Computed values

bixbyite indium oxide, nitrogen on the oxygen site complexed with silicon on the indium site (NO–SiIn), charge +1, spin 1/2, on the In site with 6 O at a mean 2.19 Å, about C1 symmetry, nucleus: In with 1 N at 2.12 Å and 4 O at 2.17 to 2.22 Å, 2.12 Å from the atom with the most spin / PBEsol on HSE06 geometries (remark: this charge is never the stable one; the sign means little, as η is near 1) / quadrupole coupling eQVzz/h of ¹¹⁵In: 289 MHz
IGZO (#10), oxygen vacancy complexed with a zinc vacancy (VO–VZn), Ga and Zn ordered in rows, charge +1, spin 1/2, on the O site with 2 Ga and 2 Zn at a mean 1.99 Å, about C1 symmetry, nucleus: In with 6 O at 2.13 to 2.21 Å, 2.21 Å from the atom with the most spin / PBEsol on HSE06 geometries / quadrupole coupling eQVzz/h of ¹¹⁵In: 150 MHz / net spin on the atom (in its Voronoi cell): -0.004 electrons